1. (0001)-oriented rhombohedral Al surface (space group R-3m, rhombohedral), 14.0 Å thick layer: vdW-DF-cx (remark: doubtful: it includes the strain energy of another functional's geometry) surface energy 0.99 J/m2; vs observed: Al (fcc, Fm-3m): mean surface energy = 1.085 J/m² (polycrystal)
2. (001)-oriented orthorhombic MoNiB2 surface (space group Pnma, orthorhombic), 13.4 Å thick layer: DFT (LDA) (remark: doubtful: it includes the strain energy of another functional's geometry) surface energy 2.60 J/m2
3. CsCdTlCl6 (space group P312), (11-20) surface, 13.6 Å film: SCAN+rVV10 (remark: doubtful: it includes the strain energy of another functional's geometry) surface energy 0.21 J/m2
4. HfAuAl (space group P63/mmc), (11-20) surface, 6.7 Å film: DFT-r2SCAN surface energy 1.82 J/m2
5. (001)-oriented orthorhombic Ti3Rh surface (space group Cmcm, orthorhombic), 17.5 Å thick layer: DFT-r2SCAN surface energy 2.18 J/m2
6. (11-20)-oriented trigonal HfWSi2C4 surface (space group P3m1, trigonal), 6.4 Å thick layer: DFT-PBEsol surface energy 1.76 J/m2
7. (110)-oriented tetragonal Sc3ZrPd2 surface (space group P4/mmm, tetragonal), 9.3 Å thick layer: DFT-PBEsol surface energy 1.34 J/m2
8. ScSe (space group P63/mmc), (11-20) surface, 7.5 Å film: DFT-PBEsol surface energy 1.02 J/m2
9. (100)-oriented orthorhombic CsRb2MgBr5 surface (space group Immm, orthorhombic), 5.2 Å thick layer: HISS (remark: doubtful: it includes the strain energy of another functional's geometry) surface energy 0.12 J/m2
10. (11-20)-oriented hexagonal Y2CS surface (space group P63/mmc, hexagonal), 7.3 Å thick layer: DFT-PBEsol surface energy 1.51 J/m2
11. (110)-oriented tetragonal ordered TaW0.5Mo0.5 surface (space group P4mm, tetragonal), 9.0 Å thick layer: DFT-r2SCAN surface energy 2.96 J/m2
12. (11-20)-oriented rhombohedral ZnSe surface (space group R3m, rhombohedral), 10.0 Å thick layer: mBEEF (remark: doubtful: it includes the strain energy of another functional's geometry) surface energy 0.33 J/m2; vs observed: ZnSe (F-43m): surface energy = 0.6 J/m² ((110) face, fracture energy, fracture experiments)
13. (100)-oriented tetragonal Be2Y2SiO7 surface (space group P-421m, tetragonal), 10.9 Å thick layer: HISS (remark: doubtful: it includes the strain energy of another functional's geometry) surface energy 1.42 J/m2
14. (100)-oriented orthorhombic AuAg4In surface (space group Cmmm, orthorhombic), 6.1 Å thick layer: DFT (LDA) (remark: doubtful: it includes the strain energy of another functional's geometry) surface energy 1.19 J/m2
15. (010)-oriented monoclinic YScIn2N4 surface (space group P21/m, monoclinic), 8.3 Å thick layer: DFT-r2SCAN surface energy 2.20 J/m2
16. (010)-oriented orthorhombic TiTaMo3 surface (space group Fmm2, orthorhombic), 4.5 Å thick layer: DFT-HSE06 (remark: doubtful: it includes the strain energy of another functional's geometry) surface energy 2.67 J/m2
17. (010)-oriented orthorhombic GeO2 surface (space group Pna21, orthorhombic), 14.3 Å thick layer: r²SCAN+rVV10 surface energy 1.73 J/m2
18. (010)-oriented monoclinic Au2SnBi2 surface (space group P21/m, monoclinic), 4.3 Å thick layer: r²SCAN+SOC (remark: doubtful: it includes the strain energy of another functional's geometry) surface energy 0.29 J/m2
19. (0001)-oriented rhombohedral Co3Ga2Al2 surface (space group R-3m, rhombohedral), 12.8 Å thick layer: DFT (LDA) (remark: doubtful: it includes the strain energy of another functional's geometry) surface energy 1.70 J/m2
20. (010)-oriented orthorhombic RbSr2TaO5 surface (space group Immm, orthorhombic), 9.4 Å thick layer: r²SCAN+D3(BJ)-ATM surface energy 1.27 J/m2
21. (001)-oriented tetragonal Mg4In4Sn surface (space group I4/mmm, tetragonal), 8.8 Å thick layer: r²SCAN+SOC surface energy 0.60 J/m2
22. (0001)-oriented trigonal Pt2In3 surface (space group P-3m1, trigonal), 5.5 Å thick layer: DFT-r2SCAN surface energy 0.95 J/m2
23. (10-10)-oriented hexagonal Fe6SiGe2 surface (space group P-62m, hexagonal), 16.7 Å thick layer: DFT-PBEsol surface energy 2.08 J/m2
24. Ni3Sb (space group I4/mmm), (100) surface, 5.5 Å film: DFT-HSE06 (remark: doubtful: it includes the strain energy of another functional's geometry) surface energy 1.79 J/m2